{"formula": "triclinic La3TaO7", "sg": "#2", "case": "Cl incorporated on the O sublattice (site 6 of 7), 1-in-28 replacement", "xc": "DFT (PBEsol)", "total spin magnetic moment of the cell [Bohr magnetons]": 1, "largest local spin magnetic moment μ_spin [Bohr magnetons]": 0.205}
{"formula": "monoclinic VSn3S6Se2", "sg": "#8", "case": "neutral vacancy on the Sn sublattice (next to 4 S and 2 Se), 24 atoms per supercell", "xc": "r2SCAN+D3(BJ)-ATM", "total spin magnetic moment of the cell [Bohr magnetons]": 0.000, "largest local spin magnetic moment μ_spin [Bohr magnetons]": 0.000}
{"formula": "Cu3Au-type Ni3In", "case": "Si incorporated on the Ni sublattice, 1-in-24 replacement", "xc": "r2SCAN meta-GGA", "remark": "doubtful", "total spin magnetic moment of the cell [Bohr magnetons]": 3.376}
{"formula": "rhombohedral In3AlO6", "sg": "#148", "case": "Cd incorporated on the Al sublattice (site 1 of 2), 1-in-4 replacement", "xc": "DFT (PBEsol)", "total spin magnetic moment of the cell [Bohr magnetons]": 1, "largest local spin magnetic moment μ_spin [Bohr magnetons]": 0.118}
{"formula": "tetragonal Mg2ZnO3", "sg": "#131", "case": "In incorporated on the Zn sublattice, 1-in-4 replacement", "xc": "DFT (PBEsol)", "remark": "doubtful", "total spin magnetic moment of the cell [Bohr magnetons]": 0.148, "largest local spin magnetic moment μ_spin [Bohr magnetons]": 0.009}
{"formula": "MgAl2O4", "sg": "Cmcm", "case": "C substituting for O (next to 3 Al), 4.17% C", "xc": "BLYP", "total spin magnetic moment of the cell [Bohr magnetons]": 2, "largest local spin magnetic moment μ_spin [Bohr magnetons]": 1.108}
{"formula": "monoclinic Li2Cu2TeO6", "sg": "#12", "case": "Hg incorporated on the Li sublattice, 1-in-8 replacement", "xc": "r2SCAN meta-GGA", "remark": "doubtful: two programs disagree under PBEsol", "total spin magnetic moment of the cell [Bohr magnetons]": 0.093}
{"formula": "monoclinic Na3Ag3Mn3Te5S", "sg": "#8", "case": "near configuration", "xc": "r2SCAN+rVV10", "remark": "not the ground state", "total spin magnetic moment of the cell [Bohr magnetons]": 30, "largest local spin magnetic moment μ_spin [Bohr magnetons]": 4.556}